Calculated properties

Q: What does r2SCAN+rVV10 give for the cesium gold sulfide CsAu₃S₂ (P-3m1)?
A: The one-dimensional r.m.s. amplitude of vibration of cesium atoms at 298 K is 0.184 Å, the one-dimensional r.m.s. amplitude of vibration of gold atoms at 298 K is 0.171 Å and the one-dimensional r.m.s. amplitude of vibration of sulfur atoms at 298 K is 0.177 Å.